Simulation summary

Al2TeSe2 (I41md), T = 600 K by r2SCAN+rVV10 → lattice thermal conductivity κ_L of an individual 100 nm crystallite along the a axis 1.1 W/mK, lattice thermal conductivity along the b axis within a single 100 nm grain 1.1 W/mK, c-axis κ_ph within one 100 nm crystallite 1.1 W/mK
Y2O2(CO3) (Cmcm), T = 300 K by r2SCAN meta-GGA → lattice thermal conductivity κ_L of an individual 100 nm crystallite along the a axis 3.0 W/mK, lattice thermal conductivity along the b axis within a single 100 nm grain 2.6 W/mK, c-axis κ_ph within one 100 nm crystallite 3.1 W/mK
monoclinic CoGeO3, T = 300 K by r2SCAN+U → lattice thermal conductivity κ_L of an individual 100 nm crystallite along the a axis 4.7 W/mK, lattice thermal conductivity along the b axis within a single 100 nm grain 4.2 W/mK, c-axis κ_ph within one 100 nm crystallite 6.9 W/mK
FeCrF6 (iron chromium fluoride) (R-3), T = 600 K by r2SCAN+U → lattice thermal conductivity κ_L of an individual 100 nm crystallite along the a axis 3.7 W/mK, lattice thermal conductivity along the b axis within a single 100 nm grain 3.7 W/mK, c-axis κ_ph within one 100 nm crystallite 5.2 W/mK
Sc2VMoO6 (scandium vanadium molybdenum oxide) (R3), T = 600 K by r2SCAN+U → lattice thermal conductivity κ_L of an individual 100 nm crystallite along the a axis 4.8 W/mK, lattice thermal conductivity along the b axis within a single 100 nm grain 4.8 W/mK, c-axis κ_ph within one 100 nm crystallite 4.7 W/mK
ordered BaTe0.5S0.5 (R-3m), T = 300 K by r2SCAN+rVV10 → lattice thermal conductivity κ_L of an individual 100 nm crystallite along the a axis 2.4 W/mK, lattice thermal conductivity along the b axis within a single 100 nm grain 2.4 W/mK, c-axis κ_ph within one 100 nm crystallite 2.7 W/mK
SrCa2WN4 (Pbca), at 600 K by r2SCAN meta-GGA → lattice thermal conductivity κ_L of an individual 100 nm crystallite along the a axis 1.2 W/mK, lattice thermal conductivity along the b axis within a single 100 nm grain 1.0 W/mK, c-axis κ_ph within one 100 nm crystallite 1.2 W/mK
Al8C3N4 (R-3m), T = 600 K by r2SCAN meta-GGA (remark: metallic, and in good metals electrons carry most of the heat; the lattice part leaves out scattering by electrons, so may be too high) → lattice thermal conductivity κ_L of an individual 100 nm crystallite along the a axis 18 W/mK, lattice thermal conductivity along the b axis within a single 100 nm grain 18 W/mK, c-axis κ_ph within one 100 nm crystallite 9.1 W/mK
NiPtHfO6 (P42nm), at 600 K by r2SCAN+U → lattice thermal conductivity κ_L of an individual 100 nm crystallite along the a axis 2.7 W/mK, lattice thermal conductivity along the b axis within a single 100 nm grain 2.7 W/mK, c-axis κ_ph within one 100 nm crystallite 2.1 W/mK
Ba7Pt(BO3)6 (R-3), at 300 K by r2SCAN meta-GGA → lattice thermal conductivity κ_L of an individual 100 nm crystallite along the a axis 1.1 W/mK, lattice thermal conductivity along the b axis within a single 100 nm grain 1.1 W/mK, c-axis κ_ph within one 100 nm crystallite 1.3 W/mK
AgGa5Se8 (C2), at 300 K by r2SCAN meta-GGA → lattice thermal conductivity κ_L of an individual 100 nm crystallite along the a axis 1.5 W/mK, lattice thermal conductivity along the b axis within a single 100 nm grain 1.6 W/mK, c-axis κ_ph within one 100 nm crystallite 1.4 W/mK
ZnGeTeO6 (P312), T = 300 K by r2SCAN meta-GGA → lattice thermal conductivity κ_L of an individual 100 nm crystallite along the a axis 6.3 W/mK, lattice thermal conductivity along the b axis within a single 100 nm grain 6.3 W/mK, c-axis κ_ph within one 100 nm crystallite 4.0 W/mK
La3ScO6 (lanthanum scandium oxide) (Cmc21), T = 300 K by r2SCAN meta-GGA → lattice thermal conductivity κ_L of an individual 100 nm crystallite along the a axis 1.9 W/mK, lattice thermal conductivity along the b axis within a single 100 nm grain 1.6 W/mK, c-axis κ_ph within one 100 nm crystallite 2.5 W/mK
Ba4MnGa2S6F4 (Cmce), T = 300 K by r2SCAN meta-GGA → lattice thermal conductivity κ_L of an individual 100 nm crystallite along the a axis 0.93 W/mK, lattice thermal conductivity along the b axis within a single 100 nm grain 1.6 W/mK, c-axis κ_ph within one 100 nm crystallite 1.3 W/mK
Hf3Ni4Bi2Sb2 (hafnium nickel bismuth antimonide) (I-42m), T = 600 K by r2SCAN meta-GGA → lattice thermal conductivity κ_L of an individual 100 nm crystallite along the a axis 2.5 W/mK, lattice thermal conductivity along the b axis within a single 100 nm grain 2.5 W/mK, c-axis κ_ph within one 100 nm crystallite 2.3 W/mK
CuMg2AlSe4 (copper magnesium aluminum selenide) (I-42m), T = 300 K by r2SCAN meta-GGA → lattice thermal conductivity κ_L of an individual 100 nm crystallite along the a axis 2.9 W/mK, lattice thermal conductivity along the b axis within a single 100 nm grain 2.9 W/mK, c-axis κ_ph within one 100 nm crystallite 2.7 W/mK
KGeON (Pca21), T = 300 K by r2SCAN meta-GGA → lattice thermal conductivity κ_L of an individual 100 nm crystallite along the a axis 2.9 W/mK, lattice thermal conductivity along the b axis within a single 100 nm grain 1.3 W/mK, c-axis κ_ph within one 100 nm crystallite 4.2 W/mK
Bi3InSn2Se8 (bismuth indium tin selenide) (C2/m), T = 300 K by r2SCAN+rVV10 → lattice thermal conductivity κ_L of an individual 100 nm crystallite along the a axis 0.69 W/mK, lattice thermal conductivity along the b axis within a single 100 nm grain 1.3 W/mK, c-axis κ_ph within one 100 nm crystallite 0.53 W/mK
Li2CoGeS4 (Pc), T = 300 K by r2SCAN meta-GGA → lattice thermal conductivity κ_L of an individual 100 nm crystallite along the a axis 5.6 W/mK, lattice thermal conductivity along the b axis within a single 100 nm grain 4.7 W/mK, c-axis κ_ph within one 100 nm crystallite 4.9 W/mK
ordered CdTe0.75S0.25 (Pmn21), T = 300 K by r2SCAN+rVV10 → lattice thermal conductivity κ_L of an individual 100 nm crystallite along the a axis 1.4 W/mK, lattice thermal conductivity along the b axis within a single 100 nm grain 1.3 W/mK, c-axis κ_ph within one 100 nm crystallite 1.5 W/mK
BeO (P63/m), at 600 K by r2SCAN meta-GGA → lattice thermal conductivity κ_L of an individual 100 nm crystallite along the a axis 12 W/mK, lattice thermal conductivity along the b axis within a single 100 nm grain 12 W/mK, c-axis κ_ph within one 100 nm crystallite 35 W/mK
SrCaSi (Pnma), at 300 K by r2SCAN meta-GGA → lattice thermal conductivity κ_L of an individual 100 nm crystallite along the a axis 1.6 W/mK, lattice thermal conductivity along the b axis within a single 100 nm grain 1.9 W/mK, c-axis κ_ph within one 100 nm crystallite 1.8 W/mK
calcite-type CrBO3, T = 600 K by r2SCAN+U → lattice thermal conductivity κ_L of an individual 100 nm crystallite along the a axis 15 W/mK, lattice thermal conductivity along the b axis within a single 100 nm grain 15 W/mK, c-axis κ_ph within one 100 nm crystallite 14 W/mK
TmOI (P4/nmm), T = 600 K by r2SCAN+rVV10 → lattice thermal conductivity κ_L of an individual 100 nm crystallite along the a axis 3.5 W/mK, lattice thermal conductivity along the b axis within a single 100 nm grain 3.5 W/mK, c-axis κ_ph within one 100 nm crystallite 0.27 W/mK
SrVO3 (P21/m), at 600 K by r2SCAN+U → lattice thermal conductivity κ_L of an individual 100 nm crystallite along the a axis 1.9 W/mK, lattice thermal conductivity along the b axis within a single 100 nm grain 2.9 W/mK, c-axis κ_ph within one 100 nm crystallite 1.2 W/mK
Mg2CoV2O8 (magnesium cobalt vanadium oxide) (Cmce), T = 300 K by r2SCAN+U → lattice thermal conductivity κ_L of an individual 100 nm crystallite along the a axis 5.8 W/mK, lattice thermal conductivity along the b axis within a single 100 nm grain 4.3 W/mK, c-axis κ_ph within one 100 nm crystallite 5.2 W/mK
BaMn2P2 (barium manganese phosphide) (I4/mmm), T = 300 K by r2SCAN meta-GGA → lattice thermal conductivity κ_L of an individual 100 nm crystallite along the a axis 4.9 W/mK, lattice thermal conductivity along the b axis within a single 100 nm grain 4.9 W/mK, c-axis κ_ph within one 100 nm crystallite 1.9 W/mK
ordered In0.5Ga0.5S (I4/mcm), T = 300 K by r2SCAN meta-GGA → lattice thermal conductivity κ_L of an individual 100 nm crystallite along the a axis 0.60 W/mK, lattice thermal conductivity along the b axis within a single 100 nm grain 0.60 W/mK, c-axis κ_ph within one 100 nm crystallite 4.2 W/mK
LaCrS3 (Pnma), at 600 K by r2SCAN meta-GGA → lattice thermal conductivity κ_L of an individual 100 nm crystallite along the a axis 1.4 W/mK, lattice thermal conductivity along the b axis within a single 100 nm grain 3.2 W/mK, c-axis κ_ph within one 100 nm crystallite 1.5 W/mK
CuScSeS (C2/m), at 300 K by r2SCAN meta-GGA → lattice thermal conductivity κ_L of an individual 100 nm crystallite along the a axis 1.5 W/mK, lattice thermal conductivity along the b axis within a single 100 nm grain 2.9 W/mK, c-axis κ_ph within one 100 nm crystallite 1.5 W/mK
double perovskite NaCa2IO6, T = 300 K by r2SCAN meta-GGA → lattice thermal conductivity κ_L of an individual 100 nm crystallite along the a axis 2.2 W/mK, lattice thermal conductivity along the b axis within a single 100 nm grain 2.2 W/mK, c-axis κ_ph within one 100 nm crystallite 1.9 W/mK
AmOBr (P4/nmm), T = 600 K by r2SCAN+rVV10 → lattice thermal conductivity κ_L of an individual 100 nm crystallite along the a axis 2.8 W/mK, lattice thermal conductivity along the b axis within a single 100 nm grain 2.8 W/mK, c-axis κ_ph within one 100 nm crystallite 0.36 W/mK